DFT results

LDA predicts that Ir3Pb4 (space group R-3m, #166) has an average DOS within approximately ±0.2 eV of the Fermi level of 0.543 states/eV per atom.
optB88-vdW gives In4NAs2Sb (space group R3m, #160) an average DOS within approximately ±0.2 eV of the Fermi level of 0.112 states/eV per atom.
HSE12 gives VCu (space group Pm-3m, #221) an average DOS within approximately ±0.2 eV of the Fermi level of 0.268 states/eV per atom and an average electron speed at the Fermi level of 2.537 10⁵ m/s.
HSE06 gives ordered CdSe0.5Te0.5 (space group Pmmn, #59) an average DOS within approximately ±0.2 eV of the Fermi level of 0.129 states/eV per atom.
vdW-DF2 gives Sc2RuNi (space group Fm-3m, #225) an average DOS within approximately ±0.2 eV of the Fermi level of 0.462 states/eV per atom and an average electron speed at the Fermi level of 4.211 10⁵ m/s.
v2-sregTM gives ZrSnSSe3 (space group Cm) an average DOS within approximately ±0.2 eV of the Fermi level of 0.175 states/eV per atom.
HSE06 predicts that BeFe2Si (space group P4/mmm, #123) (remark: doubtful: it relaxed to a cell whose proportions differ from the given one's by over 8%) has an average DOS within approximately ±0.2 eV of the Fermi level of 0.369 states/eV per atom, a near-EF spin polarization of -35.50 %, a c11 of 62.15 GPa, a c12 of 155.1 GPa, a c13 of 37.88 GPa and a c33 of 318.1 GPa.
OFR2 predicts that Ti2Fe3Al (space group P4/mmm, #123) has an average DOS within approximately ±0.2 eV of the Fermi level of 0.943 states/eV per atom.